Calculated properties

formula	symmetry	case	method	remark	¹⁴N A-tensor eigenvalue of smallest magnitude [MHz]	¹⁴N principal hyperfine coupling constant (middle by magnitude) [MHz]	principal ¹⁴N hyperfine coupling constant of largest magnitude [MHz]	core contribution to A_iso(¹⁴N) [MHz]
β-N4Si3	-	point defect Pd_{Si}, charge -3, spin 1/2, about C1 symmetry, nucleus: N with 3 Si at 1.72 to 1.77 Å, 4.73 Å from the atom with the most spin	HSE	-	3.40	3.47	5.05	-0.42
wurtzite GaN	P63mc, #186	Zn_{Ga}-Zn_{Ga}, charge 0, spin 1, about Cs symmetry, nucleus: N with 2 Ga at 1.93 Å and 2 Zn at 2.06 Å, with the most spin	HSE	probably depends on the cell's size	0.77	-4.84	34.4	-15.3
rutile O2Sn	P42/mnm, #136	F_{O}-N_{O}, charge +1, spin 1/2, about C2v symmetry, nucleus: N with 3 Sn at 2.09 to 2.15 Å, part of the defect and with the most spin	HSE	-	-9.18	-9.52	116	-43.4
wurtzite AlN	-	O_{N}-Zn_{Al}, charge +1, spin 1/2, about Cs symmetry, nucleus: N with 4 Al at 1.88 to 1.90 Å, 2.96 Å from the atom with the most spin	HSE	-	-0.53	-0.56	7.45	-2.57